Calculations on the band of the scissor of NH2 bonded to Hf and N (one mode per cell) at the reacting site after the step O-HfCl3* + N2H4 → O-HfCl2(NHNH2)* + HCl (earlier: HfCl4 binds at O-H and loses Cl as HCl) on low-cristobalite SiO2(101) (single-silanol coverage: 4.9 nm⁻²) (slab model with a cell area of 1.6 nm²) with GGA-PBEsol (remark: not checked against measurements; the product may have lower forms; rough, from few k-points) yield an integrated IR absorption intensity per cell, summed over both in-plane polarisations of 17 km/mol.
With r2SCAN+rVV10, we obtain for the band of the symmetric B-Cl stretch of Cl bonded to B (mixed with the motion of the slab's own bonds; Si-B stretch of B bonded to two Cl and Si; one mode per cell) at the reacting site after the step Si-H* + BCl3 → Si-BCl2* + HCl on (2×1)-reconstructed Si(100) surface with each dimer atom capped by a single H (slab model with a cell area of 1.2 nm²) (remark: not checked against measurements; this method's intensities are noisy on Si and Ge, and weak ones by twofold or more; the product may have lower forms; less sure, as it couples to atoms that were held) an absolute IR intensity A per cell (E-field perpendicular to the surface) of 3.2 km/mol.
Calculations on the band of the bend of NH bonded to Hf and Si (one mode per cell) at the reacting site after the step N-H* + Hf(NEtMe)4 → N-Hf(NEtMe)3* + HNEtMe on β-Si3N4(0001) with 6.0 NH2 and 6.0 NH per nm² (1.5 nm² cell) with GGA-PBEsol (remark: not checked against measurements; the product may have lower forms) yield an absolute IR intensity A per cell (E-field perpendicular to the surface) of 120 km/mol.